PBEsol on HSE06 geometries run on gallium mononitride, N antisite on the Ga site, charge +3, spin 1/2, about Cs symmetry, nucleus: Ga with 4 N at 1.93 to 1.95 Å, 1.95 Å from the atom with the most spin (remark: the isotropic part lacks core polarization) finished: isotropic hyperfine parameter a(⁶⁹Ga) = -84.6 MHz, axial hyperfine coupling constant b of ⁶⁹Ga (with A∥ = a + 2b) = 3.53 MHz